DFT results

Experiment gives SiO2 (amorphous) an ionisation energy of 9.4 eV. With DFT-PBE, we obtain for the (0001) facet of alpha-quartz silica (5.5 Å thick film) an ionization energy of 8.23 eV.